Relaxed structures from a DFT study of interstitial H near the interface of HfO2/SiO2 on Si(001)

They can include metastable forms and reference structures, such as a clean host or a free molecule. Learned potentials proposed many of the starting structures, and made any amorphous part.

A periodic cell (H5Hf33O130Si122, charge +1), relaxed in r2SCAN:
290
Lattice="10.8885 0 0 0 10.8885 0 1.0762 -0.3654 37.9438" pbc="T T T"
O 2.887 2.724 0.099
O 8.331 8.109 0.168
Si 4.065 3.848 0.277
Si 9.475 9.265 0.257
Si 1.623 1.736 0.418
Si 2.022 7.054 0.371
Si 4.122 9.387 0.413
Si 7.211 6.976 0.499
Si 7.542 1.798 0.647
Si 9.203 3.578 0.621
Si 0.261 8.152 1.538
Si 2.849 0.052 1.612
Si 8.521 0.006 1.743
Si 5.689 2.788 1.675
Si 3.054 5.465 1.704
Si 5.652 8.203 1.744
Si 8.326 5.394 1.796
Si 0.134 2.769 1.853
Si 4.285 1.379 2.985
Si 9.804 6.801 2.997
Si 1.548 9.536 2.997
Si 1.589 4.165 3.068
Si 4.363 6.805 3.124
Si 7.053 9.571 3.059
Si 9.821 1.299 3.204
Si 6.949 4.116 3.168
Si 5.649 0.032 4.39
Si 2.947 2.744 4.382
Si 8.374 2.711 4.441
Si 0.237 5.497 4.437
Si 2.932 8.192 4.383
Si 8.424 8.168 4.377
Si 5.664 5.477 4.54
Si 0.286 10.84 4.504
Si 1.629 1.379 5.798
Si 7.002 1.371 5.784
Si 4.271 4.088 5.805
Si 9.756 4.098 5.776
Si 7.077 6.843 5.813
Si 1.587 6.853 5.783
Si 4.303 9.546 5.765
Si 9.754 9.504 5.799
Si 8.381 0.004 7.117
Si 0.233 2.735 7.137
Si 5.657 2.738 7.141
Si 2.928 5.479 7.137
Si 5.68 8.198 7.143
Si 2.973 0.023 7.165
Si 8.413 5.455 7.167
Si 0.224 8.166 7.166
Si 4.334 1.387 8.528
Si 9.733 1.369 8.481
Si 1.579 4.124 8.496
Si 7.017 4.09 8.502
Si 4.311 6.817 8.497
Si 9.762 6.816 8.541
Si 1.587 9.536 8.504
Si 7.045 9.556 8.509
Si 11.073 -0.013 9.835
Si 2.973 2.792 9.84
Si 5.711 0.034 9.874
Si 8.363 2.715 9.857
Si 5.665 5.454 9.867
Si 11.115 5.452 9.89
Si 2.966 8.188 9.862
Si 8.384 8.186 9.882
Si 1.578 1.39 11.079
Si 9.698 4.095 11.2
Si 1.599 6.83 11.225
Si 7.004 6.827 11.228
Si 4.368 9.547 11.203
Si 7.042 1.368 11.294
Si 4.333 4.114 11.278
Si 9.721 9.546 11.274
Si 2.982 0.097 12.411
Si 11.074 2.666 12.436
Si 2.978 5.524 12.61
Si 8.355 5.474 12.581
Si 5.693 8.194 12.636
Si 11.124 8.184 12.588
Si 8.343 -0.029 12.704
Si 5.692 2.738 12.665
Si 1.539 4.052 13.715
Si 1.681 9.62 13.756
Si 4.293 1.323 13.943
Si 9.798 1.338 13.934
Si 9.745 6.828 13.944
Si 7.026 4.135 14.033
Si 4.264 6.932 14.051
Si 7.01 9.495 14.163
Si 2.632 2.528 15.07
Si 10.951 5.194 15.082
Si 0.57 0.198 15.172
Si 8.742 2.985 15.191
Si 3.288 8.782 15.232
Si 5.86 5.78 15.312
Si 5.104 10.411 15.255
Si 8.245 7.86 15.466
O 1.58 1.402 15.629
O 9.859 4.095 15.698
O 7.068 6.775 15.783
H 0.857 5.819 16.164
O 3.058 3.358 16.405
O 8.178 2.21 16.519
O 11.202 10.258 16.572
H 5.38 -0.047 16.657
O 5.108 5.424 16.717
O 2.494 8.656 16.7
O 8.909 8.127 16.959
Si 1.285 9.369 17.538
Si 2.587 3.407 17.948
O 6.468 3.572 17.908
Si 7.854 2.741 18.008
O 10.02 5.935 17.986
O 1.061 3.996 18.082
Si 5.302 4.67 18.119
Si 9.784 7.526 18.192
O 11.224 8.261 18.242
O 9.214 3.494 18.52
O 2.677 1.92 18.558
O 3.817 4.235 18.642
Si 10.493 4.518 18.634
O 1.963 10.273 18.702
O 7.446 1.524 18.968
O 5.93 5.603 19.293
Si 2.059 0.785 19.504
O 9.002 7.757 19.633
O 11.446 1.309 19.874
O 6.658 10.097 19.982
Si 7.525 0.571 20.249
O 10.716 4.779 20.212
O 9.119 0.278 20.451
Si 6.362 5.211 20.801
O 2.919 0.618 20.864
Si 10.387 1.062 21.039
O 7.81 4.567 21.095
Si 9.183 8.014 21.223
Hf 5.982 8.82 21.294
O 5.265 4.175 21.436
O 6.347 6.68 21.516
O 7.063 1.24 21.642
O 10.336 8.99 21.608
O 3.236 5.789 21.665
Hf 9.704 4.496 21.804
O 10.02 2.444 21.892
O 4.131 8.264 21.909
O 7.831 8.583 22.046
O 9.315 6.608 22.09
O 2.819 3.179 22.163
Si 3.868 4.392 22.182
O 1.529 7.727 22.157
O 11.057 0.319 22.323
Si 2.993 7.213 22.373
O 5.39 10.294 22.571
Hf 3.115 1.066 22.765
O 11.269 4.849 23.14
Hf 0.679 9.271 23.12
Hf 7.557 6.654 23.318
O 2.575 9.992 23.291
Hf 6.557 0.877 23.517
O 4.872 1.975 23.572
O 1.573 1.851 23.74
O 3.823 4.62 23.846
O 6.445 5.027 23.828
Hf 10.417 1.577 23.929
O 8.389 2.014 24.003
O 8.838 4.895 23.957
O 5.858 7.634 24.048
O 3.321 7.227 24.053
Hf 4.424 9.215 24.114
Hf 1.825 3.864 24.158
Hf 10.41 6.074 24.708
O 11.442 7.871 24.666
O 10.618 10.644 24.726
O 8.702 7.486 24.776
O 6.198 10.175 24.89
Hf 7.49 3.635 25.006
Hf 5.011 5.949 24.978
O 3.691 0.367 25.08
O 10.972 3.106 25.248
O 6.554 1.702 25.537
O 1.351 5.513 25.461
Hf 4.514 2.23 25.697
O 2.691 3.048 25.894
O 5.57 4.043 25.946
Hf 2.134 7.348 26.005
O 3.694 8.8 26.03
O 6.673 6.314 26.323
O 3.735 6.046 26.513
O 8.586 9.807 26.511
O 9.766 6.033 26.593
Hf 6.806 -0.204 26.737
Hf 8.273 7.626 26.76
Hf 10.509 10.45 26.77
O 1.436 0.812 26.868
O 7.972 3.778 26.913
O 1.265 9.157 26.874
Hf 3.004 10.504 26.902
O 9.904 1.486 27.029
Hf 0.914 2.751 27.123
O 4.667 0.94 27.359
O 6.474 8.863 27.554
Hf 6.479 4.961 27.871
O 9.956 7.985 28.003
O 1.911 6.93 28.071
O 7.239 1.181 28.185
O 10.363 3.946 28.207
O 2.212 3.809 28.314
Hf 8.859 2.524 28.355
O 4.887 3.71 28.478
Hf 3.347 5.5 28.491
O 8.003 6.206 28.541
Hf 9.939 5.899 28.709
O 5.192 6.427 28.85
O 2.74 9.752 28.888
O 10.589 10.374 28.867
Hf 11.691 8.545 28.976
Hf 5.554 1.898 29.175
O 0.853 1.907 29.372
O 7.291 3.545 29.403
Hf 5.744 8.36 29.376
O 5.388 10.525 29.659
O 3.693 1.543 29.899
O 11.037 6.957 30.104
Hf 2.314 3 30.191
O 9.181 1.895 30.307
O 2.86 5.127 30.379
O 7.357 8.248 30.369
Hf 3.594 10.392 30.527
Hf 10.869 0.516 30.573
O 9.509 4.673 30.774
O 4.4 8.506 30.896
O 11.723 9.389 30.894
O 5.868 2.477 31.246
Hf 7.917 3.335 31.306
O 1.9 0.861 31.594
O 1.031 3.69 31.674
Si 7.694 8.395 31.936
Si 10.554 4.498 31.992
O 3.487 3.406 32.06
O 7.041 4.941 32.078
Hf 11.145 7.867 32.138
O 2.368 7.22 32.245
O 9.15 7.832 32.196
O 9.886 0.201 32.338
O 7.487 9.95 32.352
Si 4.785 2.585 32.47
Hf 2.483 5.197 32.465
O 11.21 5.816 32.639
O 7.759 1.686 32.743
O 3.15 9.831 32.696
O 4.216 1.096 32.816
O 6.483 7.602 32.76
Si 8.458 0.164 33.018
Si 2.691 0.467 32.981
O 4.706 5.948 32.954
Hf 4.024 7.963 32.957
O 9.737 3.575 33.088
Si 6.351 5.956 33.106
H 7.045 1.901 33.369
O 5.494 3.207 33.81
O 11.146 8.735 33.919
O 1.901 0.788 34.312
O 2.433 5.204 34.421
O 7.168 5.828 34.507
O 8.278 0.027 34.621
Si 9.987 3.433 34.755
O 3.39 7.628 34.806
O 11.521 2.898 35.072
O 9.235 7.46 35.228
O 3.509 2.517 35.288
O 8.812 2.461 35.272
O 9.604 4.898 35.295
Si 1.962 1.959 35.447
Si 5.131 2.758 35.376
Si 2.425 6.46 35.445
Si 10.729 8.141 35.36
O 6.247 1.534 35.49
Si 8.462 6.059 35.488
Si 7.854 1.204 35.661
O 11.8 6.979 35.698
O 5.478 3.771 36.595
O 10.795 9.225 36.594
O 1.883 1.274 36.904
O 2.857 5.901 36.903
O 7.842 6.001 36.981
O 8.169 0.755 37.144
H 5.846 9.593 37.142
H 10.731 3.6 37.212
O 4.12 7.886 37.865

A periodic cell (H5Hf33O130Si122, charge +1), relaxed in HSE06:
290
Lattice="10.8885 0 0 0 10.8885 0 1.0762 -0.3654 37.9438" pbc="T T T"
O 2.888 2.71 0.131
O 8.332 8.102 0.2
Si 4.063 3.834 0.297
Si 9.475 9.254 0.275
Si 1.627 1.721 0.439
Si 2.022 7.053 0.383
Si 4.121 9.384 0.438
Si 7.21 6.972 0.517
Si 7.537 1.791 0.674
Si 9.194 3.565 0.655
Si 2.849 0.045 1.636
Si 0.26 8.144 1.553
Si 5.684 2.78 1.698
Si 3.05 5.456 1.713
Si 8.518 -0.007 1.757
Si 8.321 5.388 1.816
Si 5.65 8.195 1.761
Si 0.133 2.756 1.868
Si 4.282 1.372 3.003
Si 9.802 6.794 3.008
Si 1.544 9.528 3.012
Si 1.586 4.158 3.077
Si 4.359 6.795 3.134
Si 7.05 9.563 3.072
Si 9.818 1.287 3.214
Si 6.944 4.111 3.183
Si 5.647 0.024 4.399
Si 2.943 2.74 4.39
Si 8.371 2.703 4.444
Si 0.234 5.488 4.443
Si 2.929 8.184 4.388
Si 8.422 8.16 4.384
Si 0.282 10.832 4.514
Si 5.659 5.47 4.551
Si 1.625 1.373 5.801
Si 7 1.365 5.787
Si 4.265 4.082 5.811
Si 9.752 4.091 5.777
Si 1.584 6.846 5.785
Si 7.074 6.836 5.816
Si 4.299 9.539 5.768
Si 9.75 9.497 5.804
Si 8.378 -0.001 7.116
Si 0.228 2.73 7.135
Si 5.653 2.731 7.14
Si 2.924 5.474 7.137
Si 5.677 8.193 7.142
Si 2.97 0.017 7.164
Si 8.41 5.447 7.165
Si 0.222 8.158 7.165
Si 4.331 1.381 8.524
Si 9.73 1.364 8.476
Si 1.575 4.119 8.491
Si 7.013 4.084 8.496
Si 4.307 6.812 8.492
Si 9.759 6.809 8.536
Si 1.584 9.531 8.497
Si 7.041 9.551 8.503
Si 11.07 -0.019 9.823
Si 8.359 2.71 9.848
Si 2.969 2.788 9.83
Si 5.709 0.029 9.865
Si 5.661 5.449 9.855
Si 11.112 5.446 9.881
Si 2.964 8.185 9.853
Si 8.381 8.181 9.871
Si 1.574 1.384 11.063
Si 9.694 4.091 11.186
Si 1.597 6.827 11.211
Si 6.999 6.823 11.211
Si 4.366 9.542 11.191
Si 7.039 1.364 11.282
Si 4.328 4.11 11.264
Si 9.718 9.542 11.259
Si 2.981 0.094 12.391
Si 11.069 2.66 12.416
Si 5.687 2.735 12.646
Si 2.978 5.523 12.593
Si 8.351 5.472 12.559
Si 5.691 8.188 12.619
Si 11.12 8.18 12.568
Si 8.34 -0.035 12.686
Si 1.536 4.049 13.688
Si 1.68 9.616 13.731
Si 4.289 1.32 13.921
Si 9.793 1.333 13.913
Si 9.739 6.826 13.92
Si 7.023 4.134 14.006
Si 4.264 6.929 14.034
Si 7.01 9.487 14.14
Si 2.627 2.527 15.044
Si 10.942 5.188 15.048
Si 0.57 0.196 15.142
Si 8.733 2.982 15.163
Si 3.29 8.783 15.203
Si 5.104 10.406 15.221
Si 5.865 5.777 15.292
Si 8.245 7.858 15.448
O 1.575 1.402 15.588
O 9.849 4.092 15.654
O 7.07 6.774 15.756
H 0.839 5.807 16.138
O 3.041 3.353 16.383
O 8.169 2.217 16.495
O 11.211 10.262 16.544
H 5.381 -0.058 16.623
O 5.126 5.411 16.7
O 2.504 8.668 16.674
O 8.91 8.121 16.94
Si 1.294 9.377 17.509
Si 2.578 3.412 17.926
O 6.465 3.557 17.906
Si 7.858 2.741 17.987
O 10.032 5.947 17.979
O 1.061 4.013 18.069
Si 5.305 4.661 18.103
Si 9.794 7.537 18.174
O 11.232 8.271 18.208
O 2.654 1.93 18.542
O 9.212 3.509 18.483
O 3.816 4.231 18.611
Si 10.492 4.525 18.619
O 1.965 10.281 18.676
O 7.474 1.522 18.952
O 5.926 5.589 19.283
Si 2.049 0.789 19.484
O 9.028 7.776 19.62
O 11.433 1.291 19.864
O 6.653 10.108 19.969
Si 7.522 0.577 20.239
O 10.698 4.764 20.198
O 9.11 0.276 20.463
O 2.911 0.634 20.841
Si 6.351 5.212 20.794
Si 10.382 1.059 21.037
O 7.794 4.574 21.103
Si 9.185 8.014 21.214
Hf 5.978 8.821 21.273
O 5.25 4.187 21.435
O 6.332 6.682 21.503
O 7.049 1.247 21.625
O 10.324 8.984 21.64
O 3.228 5.805 21.673
Hf 9.695 4.497 21.797
O 10.02 2.442 21.886
O 4.135 8.274 21.91
O 7.824 8.569 22.02
O 9.307 6.604 22.073
O 2.814 3.198 22.165
Si 3.861 4.409 22.186
O 1.538 7.749 22.158
O 11.056 0.323 22.32
Si 2.996 7.23 22.377
O 5.417 10.278 22.57
Hf 3.096 1.083 22.74
O 11.25 4.845 23.141
Hf 0.686 9.283 23.126
Hf 7.548 6.656 23.304
O 2.587 10.012 23.283
Hf 6.554 0.884 23.503
O 4.852 1.956 23.561
O 1.565 1.868 23.724
O 3.819 4.631 23.846
O 6.441 5.035 23.835
Hf 10.416 1.59 23.921
O 8.828 4.903 23.95
O 8.384 2.023 23.999
O 3.322 7.243 24.053
O 5.857 7.632 24.052
Hf 4.43 9.226 24.115
Hf 1.819 3.876 24.161
O 10.625 -0.223 24.729
Hf 10.402 6.084 24.698
O 11.44 7.882 24.667
O 8.695 7.48 24.766
O 6.196 10.192 24.892
Hf 7.483 3.645 25.01
Hf 5.012 5.952 24.986
O 3.687 0.369 25.101
O 10.975 3.103 25.25
O 1.343 5.527 25.447
O 6.543 1.717 25.515
Hf 4.505 2.226 25.686
O 2.684 3.053 25.887
O 5.565 4.048 25.951
Hf 2.132 7.355 26.008
O 3.685 8.809 26.027
O 6.669 6.32 26.332
O 3.727 6.056 26.516
O 8.592 9.813 26.508
O 9.762 6.044 26.586
Hf 6.814 -0.195 26.734
Hf 8.275 7.628 26.755
Hf 10.515 10.465 26.774
O 1.44 0.817 26.883
O 7.961 3.782 26.92
O 1.267 9.166 26.883
Hf 3.005 10.506 26.916
O 9.911 1.496 27.046
Hf 0.913 2.754 27.127
O 4.669 0.958 27.361
O 6.487 8.88 27.563
Hf 6.48 4.97 27.879
O 9.959 7.983 28
O 1.905 6.931 28.069
O 7.235 1.196 28.177
O 10.36 3.954 28.208
O 2.214 3.809 28.318
Hf 8.856 2.535 28.363
O 4.892 3.728 28.497
Hf 3.347 5.503 28.494
O 8.009 6.216 28.538
Hf 9.944 5.913 28.698
O 5.186 6.444 28.851
O 2.743 9.751 28.903
O 10.593 10.374 28.867
Hf 11.69 8.55 28.979
Hf 5.551 1.904 29.175
O 0.852 1.914 29.394
O 7.292 3.549 29.415
Hf 5.75 8.374 29.383
O 5.384 10.532 29.653
O 3.696 1.549 29.908
O 11.031 6.964 30.103
Hf 2.316 3.007 30.198
O 9.171 1.891 30.307
O 2.851 5.125 30.379
O 7.356 8.267 30.385
Hf 3.599 10.402 30.538
Hf 10.865 0.514 30.578
O 9.518 4.65 30.808
O 4.417 8.525 30.912
O 11.708 9.389 30.897
O 5.875 2.47 31.258
Hf 7.919 3.332 31.317
O 1.902 0.85 31.603
O 1.049 3.69 31.695
Si 7.703 8.401 31.947
Si 10.569 4.486 32.019
O 3.505 3.417 32.056
O 7.049 4.933 32.104
Hf 11.148 7.864 32.144
O 9.157 7.84 32.196
O 9.885 0.209 32.343
O 2.382 7.224 32.251
O 7.495 9.95 32.378
Si 4.789 2.584 32.477
Hf 2.495 5.203 32.471
O 11.226 5.815 32.636
O 3.16 9.835 32.705
O 4.209 1.1 32.816
O 7.766 1.687 32.764
O 6.501 7.601 32.77
Si 8.466 0.167 33.035
Si 2.691 0.467 32.99
O 4.725 5.961 32.967
Hf 4.035 7.967 32.967
O 9.773 3.57 33.128
Si 6.367 5.96 33.123
H 7.054 1.898 33.388
O 5.488 3.193 33.825
O 11.141 8.724 33.93
O 1.905 0.79 34.32
O 2.448 5.219 34.425
O 7.181 5.834 34.523
O 8.293 0.029 34.636
Si 10.009 3.427 34.791
O 3.406 7.637 34.815
O 11.539 2.893 35.117
O 8.837 2.449 35.295
O 3.52 2.495 35.312
O 9.606 4.887 35.329
O 9.251 7.446 35.25
Si 5.138 2.743 35.39
Si 10.739 8.135 35.374
O 6.266 1.533 35.493
Si 1.975 1.942 35.471
Si 8.47 6.053 35.51
Si 2.444 6.469 35.451
Si 7.869 1.203 35.678
O 11.82 6.985 35.706
O 5.48 3.745 36.617
O 10.797 9.21 36.613
O 1.9 1.248 36.922
O 2.87 5.913 36.91
O 7.844 6.002 36.998
O 8.166 0.762 37.165
H 10.709 3.582 37.242
H 5.842 9.592 37.168
O 4.115 7.89 37.895

A periodic cell (H5Hf33O130Si122, net moment 1 μB), relaxed in HSE06:
290
Lattice="10.8885 0 0 0 10.8885 0 1.0762 -0.3654 37.9438" pbc="T T T"
O 2.841 2.741 0.147
O 8.33 8.119 0.217
Si 8.684 3.669 0.301
Si 4.044 3.836 0.282
Si 9.49 9.249 0.259
Si 1.562 1.775 0.414
Si 2.025 7.046 0.37
Si 4.088 9.418 0.431
Si 7.194 7 0.503
Si 7.447 1.673 0.576
Si 0.262 8.132 1.539
Si 2.794 0.078 1.626
Si 5.655 2.737 1.657
Si 3.053 5.459 1.712
Si 5.626 8.222 1.75
Si 8.504 10.863 1.716
Si 8.31 5.404 1.814
Si 0.129 2.811 1.899
Si 4.256 1.371 2.995
Si 9.815 6.781 2.998
Si 1.517 9.538 2.998
Si 6.914 4.096 3.135
Si 1.605 4.163 3.092
Si 4.344 6.814 3.124
Si 7.049 9.56 3.059
Si 9.761 1.329 3.161
Si 5.636 0.024 4.382
Si 2.947 2.738 4.405
Si 8.337 2.719 4.427
Si 0.237 5.485 4.447
Si 8.416 8.147 4.368
Si 2.909 8.198 4.38
Si 0.241 -0.029 4.471
Si 5.644 5.467 4.52
Si 1.6 1.373 5.782
Si 6.982 1.369 5.775
Si 4.266 4.089 5.812
Si 9.737 4.089 5.763
Si 7.062 6.825 5.796
Si 1.576 6.854 5.783
Si 4.289 9.541 5.756
Si 9.736 9.505 5.781
Si 2.952 0.018 7.148
Si 8.362 -0.001 7.101
Si 0.212 2.728 7.125
Si 5.647 2.734 7.139
Si 2.915 5.478 7.132
Si 5.666 8.186 7.125
Si 8.399 5.446 7.154
Si 0.209 8.17 7.152
Si 4.314 1.383 8.511
Si 9.717 1.36 8.466
Si 1.562 4.118 8.479
Si 7.009 4.083 8.494
Si 4.3 6.812 8.485
Si 9.747 6.813 8.522
Si 1.575 9.532 8.49
Si 7.028 9.548 8.489
Si 11.059 -0.019 9.816
Si 8.352 2.706 9.844
Si 2.955 2.789 9.822
Si 5.653 5.447 9.849
Si 2.955 8.184 9.846
Si 5.694 0.026 9.853
Si 11.1 5.447 9.87
Si 8.369 8.18 9.862
Si 1.563 1.383 11.057
Si 9.688 4.088 11.181
Si 1.588 6.823 11.202
Si 6.99 6.82 11.206
Si 4.357 9.539 11.185
Si 7.027 1.359 11.273
Si 4.318 4.108 11.257
Si 9.708 9.539 11.25
Si 2.97 0.091 12.384
Si 11.063 2.658 12.415
Si 5.676 2.731 12.64
Si 2.969 5.52 12.588
Si 8.341 5.466 12.555
Si 5.683 8.184 12.616
Si 11.111 8.176 12.56
Si 8.33 -0.039 12.678
Si 1.532 4.045 13.688
Si 1.671 9.61 13.724
Si 4.279 1.315 13.914
Si 9.785 1.326 13.907
Si 9.732 6.819 13.912
Si 7.013 4.126 14.004
Si 4.257 6.923 14.032
Si 7.005 9.48 14.136
Si 2.622 2.522 15.045
Si 10.934 5.182 15.045
Si 0.56 0.187 15.139
Si 8.724 2.97 15.163
Si 3.282 8.779 15.198
Si 5.097 10.401 15.214
Si 5.855 5.769 15.294
Si 8.242 7.849 15.445
O 1.565 1.396 15.575
O 9.838 4.085 15.64
O 7.062 6.769 15.743
H 0.829 5.802 16.134
O 3.038 3.337 16.386
O 8.169 2.199 16.493
O 11.208 10.255 16.54
H 5.373 -0.061 16.615
O 5.122 5.406 16.702
O 2.498 8.666 16.666
O 8.912 8.103 16.932
Si 1.291 9.374 17.513
Si 2.578 3.396 17.934
O 6.465 3.546 17.881
Si 7.856 2.727 17.989
O 10.038 5.934 17.976
O 1.061 4 18.064
Si 5.309 4.649 18.106
Si 9.792 7.522 18.175
O 11.23 8.261 18.198
O 2.657 1.915 18.549
O 9.214 3.497 18.468
O 3.819 4.218 18.607
Si 10.493 4.512 18.629
O 1.967 10.275 18.673
O 7.463 1.513 18.953
O 5.939 5.569 19.281
Si 2.058 0.775 19.505
O 9.022 7.766 19.61
O 11.443 1.275 19.876
O 6.658 10.09 19.964
Si 7.526 0.559 20.241
O 10.702 4.747 20.201
O 9.119 0.268 20.439
Si 6.371 5.199 20.798
O 2.925 0.611 20.851
Si 10.383 1.042 21.045
O 7.81 4.545 21.084
Si 9.193 8 21.209
Hf 5.989 8.812 21.288
O 5.264 4.177 21.431
O 6.364 6.673 21.492
O 7.064 1.223 21.629
O 10.351 8.959 21.606
O 3.239 5.781 21.664
Hf 9.704 4.478 21.816
O 10.027 2.427 21.886
O 4.144 8.248 21.871
O 7.845 8.57 22.023
O 9.307 6.587 22.054
O 1.55 7.726 22.144
O 2.84 3.17 22.167
Si 3.875 4.391 22.191
O 11.037 0.294 22.326
Si 3.01 7.21 22.365
O 5.408 10.275 22.569
Hf 3.127 1.057 22.765
O 11.267 4.82 23.141
Hf 0.692 9.254 23.122
Hf 7.569 6.651 23.314
O 2.588 9.98 23.272
Hf 6.57 0.865 23.518
O 4.881 1.953 23.566
O 1.577 1.838 23.713
O 3.83 4.622 23.844
O 6.461 5.028 23.819
Hf 10.429 1.561 23.942
O 8.845 4.883 23.936
O 8.398 2.002 23.995
O 3.342 7.233 24.037
O 5.872 7.626 24.036
Hf 4.436 9.213 24.12
Hf 1.834 3.848 24.17
Hf 10.415 6.051 24.72
O 11.453 7.847 24.653
O 10.632 10.631 24.727
O 8.718 7.455 24.773
O 6.213 10.172 24.886
Hf 7.49 3.626 25.008
Hf 5.034 5.937 24.984
O 3.705 0.347 25.062
O 10.996 3.08 25.252
O 1.366 5.502 25.446
O 6.566 1.695 25.519
Hf 4.528 2.205 25.701
O 2.705 3.023 25.885
O 5.576 4.025 25.924
Hf 2.148 7.332 26.003
O 3.701 8.79 26.018
O 6.689 6.285 26.323
O 3.745 6.042 26.501
O 8.603 9.781 26.514
O 9.78 6.012 26.597
Hf 6.821 -0.23 26.747
Hf 8.295 7.593 26.775
Hf 10.521 10.443 26.783
O 1.451 0.787 26.852
O 7.977 3.767 26.903
O 1.274 9.135 26.866
Hf 3.014 10.485 26.906
O 9.923 1.47 27.04
Hf 0.929 2.724 27.154
O 4.684 0.914 27.341
O 6.498 8.84 27.554
Hf 6.503 4.931 27.89
O 9.968 7.945 28.015
O 1.933 6.913 28.059
O 7.253 1.154 28.175
O 10.379 3.928 28.194
O 2.234 3.797 28.314
Hf 8.865 2.512 28.375
O 4.902 3.693 28.462
Hf 3.37 5.481 28.485
O 8.02 6.183 28.535
Hf 9.951 5.871 28.74
O 5.208 6.411 28.836
O 2.768 9.728 28.866
O 10.616 10.34 28.862
Hf 0.826 8.523 28.969
Hf 5.588 1.894 29.197
O 0.915 1.88 29.354
O 7.291 3.479 29.404
Hf 5.757 8.347 29.381
O 5.396 10.501 29.643
O 3.722 1.522 29.894
O 11.061 6.949 30.105
Hf 2.347 2.984 30.198
O 9.261 1.883 30.262
O 2.888 5.118 30.369
O 7.367 8.203 30.36
Hf 3.601 10.381 30.518
Hf 10.886 0.496 30.577
O 9.538 4.66 30.752
O 4.41 8.498 30.891
O 0.903 9.37 30.875
O 5.848 2.507 31.238
Hf 7.923 3.252 31.395
O 1.936 0.86 31.602
O 1.058 3.7 31.66
Si 7.71 8.415 31.922
Si 10.579 4.507 31.967
O 3.506 3.4 32.056
O 7.075 4.932 32.093
Hf 11.16 7.875 32.133
O 9.172 7.865 32.184
O 9.873 0.101 32.268
O 2.399 7.225 32.253
O 7.458 9.964 32.275
Si 4.823 2.609 32.506
Hf 2.514 5.2 32.453
O 7.812 1.713 32.623
O 11.24 5.824 32.612
O 3.208 9.852 32.692
O 6.512 7.602 32.753
Si 8.399 0.248 32.907
O 4.243 1.13 32.872
O 4.734 5.968 32.939
Si 2.736 0.484 32.989
Hf 4.059 7.967 32.953
O 9.77 3.602 33.078
Si 6.381 5.954 33.096
O 5.424 3.316 33.845
O 11.192 8.71 33.931
O 1.919 0.787 34.311
O 2.455 5.222 34.414
O 8.227 0.033 34.522
O 7.176 5.857 34.515
Si 9.982 3.425 34.734
O 3.426 7.638 34.812
O 11.52 2.901 35.067
O 8.836 2.427 35.233
O 9.277 7.446 35.244
O 3.488 2.527 35.333
O 9.59 4.884 35.301
Si 1.953 1.96 35.44
Si 5.112 2.788 35.371
Si 2.462 6.47 35.435
Si 10.765 8.128 35.362
Si 7.805 1.205 35.547
O 6.202 1.569 35.497
Si 8.471 6.064 35.485
O 11.841 6.983 35.73
O 5.441 3.779 36.624
O 10.816 9.205 36.609
O 1.85 1.279 36.906
O 2.894 5.908 36.899
O 8.094 0.712 37.049
O 7.836 6.061 36.98
H 5.81 9.626 37.165
H 10.882 3.388 37.291
H 8.565 3.751 37.439
O 4.101 7.903 37.905
